Computed values

Task: estimate the MS1 result for a neutral N vacancy (site 3 of 4) in Hf3Zr3Nb2N8 in C2/m, no. 12 (48-atom cell, chemical potentials of the pure elements) (remark: doubtful: it includes the strain energy of another functional's geometry).
Answer: defect formation energy 3.29 eV

Q: What does PBEsol give for neutral Mo on the W site in WMo3N2 in P-4m2, no. 115 (24-atom cell, chemical potentials of the pure elements) (remark: doubtful: the cell isn't fully relaxed)?
A: The defect formation energy is -0.27 eV.

Q: What does r2SCAN give for a neutral Te vacancy (site 1 of 5) in Cd4ZnTe5 in Cm, no. 8 (30-atom cell, chemical potentials of the pure elements)?
A: The defect formation energy is 2.81 eV.

Q: What does SevenNet-l3i5 (machine-learned potential) give for neutral interstitial Sc in Sc6C2PSe3 in P-1, no. 2 (36-atom cell, chemical potentials of the pure elements)?
A: The defect formation energy is 2.89 eV.

Task: estimate the optB88-vdW result for a neutral Cd vacancy (site 5 of 5) in Cd5Zn2S4Se3 in R3m, no. 160 (42-atom cell, chemical potentials of the pure elements) (remark: doubtful: it includes the strain energy of another functional's geometry).
Answer: defect formation energy 2.33 eV

Task: estimate the r2SCAN result for a neutral Sn interstitial in ZnSnSi2O7 in C2/c (44-atom cell, from the pure elements).
Answer: defect formation energy 4.93 eV

Q: What does PBEsol give for neutral interstitial Ge in La2Pd3Ge5 in C2/c, no. 15 (40-atom cell, chemical potentials of the pure elements)?
A: The defect formation energy is 3.04 eV.

Q: What does PBEsol give for a neutral Ni vacancy (next to 6 Cu, 2 Ni and 4 Sn) in Ni3Cu3Sn2 in Pmmm, no. 47 (32-atom cell, chemical potentials of the pure elements)?
A: The defect formation energy is 0.62 eV.

Q: What does SevenNet-0 (machine-learned potential) give for a neutral Y vacancy (site 2 of 3) in Y7Rh3 in P63mc (40-atom cell, Y-rich)?
A: The defect formation energy is 1.96 eV.

Task: estimate the r2SCAN+rVV10 result for a neutral Zn vacancy (site 1 of 2) in SnZnO2 in P-1, no. 2 (32-atom cell, chemical potentials of the pure elements).
Answer: defect formation energy 2.25 eV

Task: estimate the r2SCAN result for neutral Fe on the Zr site in Zr2Fe3Ni in R-3m, no. 166 (24-atom cell, chemical potentials of the pure elements) (remark: not the ground state; doubtful: it includes the strain energy of another functional's geometry).
Answer: defect formation energy -0.04 eV

Q: What does LDA give for a neutral O interstitial in Cr2TiO4 in Fddd (28-atom cell, from the pure elements) (remark: doubtful: it includes the strain energy of another functional's geometry)?
A: The defect formation energy is -3.29 eV.

Task: estimate the r2SCAN result for a neutral Se-on-Sn antisite (next to 4 S and 2 Se) in VSn3S6Se2 in Cm (24-atom cell, from the pure elements).
Answer: defect formation energy 1.98 eV

Q: What does PET-MAD-S 1.6 (machine-learned potential) give for the neutral H interstitial in TaIr in P4/mmm, no. 123 (32-atom supercell, Ta-rich conditions)?
A: The defect formation energy is 0.23 eV.

Task: estimate the HSE06 result for a neutral Sn interstitial in La3IrPd2Sn3 in P-62m (27-atom cell, from the pure elements) (remark: doubtful: it includes the strain energy of another functional's geometry).
Answer: defect formation energy 2.37 eV

Q: What does r2SCAN give for a neutral Au vacancy in CaAu2 in Imma (24-atom cell, Ca-rich)?
A: The defect formation energy is -0.10 eV.